germanium, substitutional S atom next to a substitutional Al atom, at the measured lattice, charge 0, spin 1/2, about C3v symmetry, nucleus: Ge with 4 Ge at 2.45 to 2.46 Å, 2.45 Å from the atom with the most spin, mean of 6 alike by hybrid DFT (HSE06) (remark: the cell is far too small for this state; sensitive to the k-mesh; the isotropic part lacks core polarization) => isotropic ⁷³Ge hyperfine coupling a -5.50 MHz, axial ⁷³Ge hyperfine coupling b (A∥ = a + 2b) -0.43 MHz